Calculated properties

r²SCAN run on RbCdIrBr4Cl2 (space group C2), (100) biaxial strain, ε = +2.4% finished: length of lattice vector a = 6.535 Å, b = 12.14 Å, c = 7.703 Å, density = 4.269 g/cm^3, average nearest-neighbour interatomic distance = 2.560 Å, shortest Rb–neighbor distance in the first coordination shell = 3.257 Å
r²SCAN run on InAl2SbAs2 (space group P3m1) finished: shear sound speed (polycrystalline) = 2.756 km s⁻¹, Debye temperature from elastic constants = 304.6 K
OFR2 run on Zr3PtSe8 (space group P-3m1), at a pressure of 3 GPa finished: density of electronic states g(E) within roughly 0.4 eV on either side of the Fermi level = 0.175 states/eV per atom
HSE run on Rb2LiIrBr6 (space group P-3m1) finished: ΔH_f = -1.4 eV per atom
GGA-PBEsol run on HgZn4Te4S (space group I-4) finished: largest normal-mode wavenumber at the simulation cell's Brillouin-zone center = 282.7 1/cm, mixing enthalpy with respect to I-4 HgZn4S5 and I-4 HgZn4Te5 = 11.88 meV atom⁻¹, harmonic average of the effective mass of holes over crystal directions = 0.187 m₀
GGA-PBEsol run on Al3NP2 (space group Imm2) finished: bulk modulus = 110 GPa
HSE run on RbK4CuO2S (space group P4/mmm) finished: calculated E_g (direct) = 2.724 eV
r²SCAN run on TiRu3C2N2 (space group I4/mmm) finished: density of electronic states g(E) within roughly 0.2 eV on either side of the Fermi level = 0.912 states/eV per atom
GGA-PBEsol run on ZnTa2N4 (space group Fd-3m) finished: Poisson's ratio (Hill) = 0.268, speed of sound (longitudinal, polycrystalline) = 6.257 km s⁻¹, shear sound speed (polycrystalline) = 3.522 km s⁻¹, Debye temperature from elastic constants = 513.6 K
GGA-PBEsol run on WMoRhAg (space group Pmmm) finished: ΔH_f = 0.3 eV per atom
HSE run on MgHg2ZnTe4 (space group Pmm2) finished: electron effective mass m* = 0.08 m₀
PET-OMAD-S (machine-learned potential) run on Zn4Sb2IBr (space group I-4) finished: Hill shear modulus = 13.92 GPa, Hill Young's modulus E_H = 36.71 GPa, elastic stiffness constant C11 = 43.31 GPa, elastic stiffness constant C12 = 29.64 GPa, elastic stiffness constant C13 = 26.96 GPa, elastic stiffness constant C33 = 50.83 GPa
MACE-MPA-0 (machine-learned potential) run on Ag3PS2Te2 (space group C2) (remark: doubtful: it relaxed to a cell whose proportions differ from the given one's by over 8%) finished: ΔH_f = -0.1 eV per atom
LDA run on Mg3Zn3S2Te3Se (space group Cm), uniaxial strain ∥ [010]: -1% finished: calculated E_g (direct) = 1.413 eV
GGA-PBEsol run on CaZn5As4 (space group P-3m1) finished: ΔH_f = -0.3 eV per atom
rVV10 run on Ir3PtCu4 (space group P4/mmm), at the lattice parameters of Ir3PtAl4 finished: density of electronic states g(E) within roughly 0.2 eV on either side of the Fermi level = 1.649 states/eV per atom
r²SCAN run on WZr3Si3Ge (space group Pm), at the lattice parameters of WTi3Si3Ge finished: density of electronic states g(E) within roughly 0.2 eV on either side of the Fermi level = 0.517 states/eV per atom
vdW-DF2 run on γ-InSe (space group R3m), [1-100]–[11-20] shear strain: +3.38% finished: energy relative to the unstrained structure = 2.108 meV atom⁻¹, shear stress = 0.588 GPa
GGA-PBEsol run on Mg2ZnN2 (space group I4/mmm), (100) biaxial strain, ε = -2.4% finished: cell volume per atom = 11 Å^3/atom
GGA-PBEsol run on SrPtZn2Ga (space group Imm2) finished: speed of sound (longitudinal, polycrystalline) = 3.601 km s⁻¹, shear sound speed (polycrystalline) = 1.743 km s⁻¹, Debye temperature from elastic constants = 216.1 K
MS-B86bl run on diamond cubic Sn, at a pressure of 2 GPa finished: density of electronic states g(E) within roughly 0.2 eV on either side of the Fermi level = 0.049 states/eV per atom
MACE-MPA-0 (machine-learned potential) run on RuNiP (space group P-62m) finished: bulk modulus = 234 GPa
GGA-PBEsol run on PdCd (space group Pmma), at the lattice parameters of PdAg finished: density of electronic states g(E) within roughly 0.4 eV on either side of the Fermi level = 0.284 states/eV per atom, orientationally averaged unscreened plasma frequency = 7.327 eV, mean ρ_0 × λ over crystal directions = 9.985 10⁻¹⁶ Ω m²
GLLB-SC run on Tl3PS3 (space group R3m) finished: electron effective mass m* = 0.60 m₀